hydroxylated rutile SnO2(110), with 4.7 terminal OH and 4.7 bridging OH per nm², after adsorbing 1.6 HF per nm², 1.29 nm² cell by r2SCAN+rVV10 (remark: from a provisional projection; sensitive to the slab's thickness) → mean ICOHP per F–Sn bond, added F with 1 Sn neighbours -5.07 eV, ICOBI-derived mean bond order of F–Sn bonds formed by added F having 1 Sn in the first coordination shell 0.46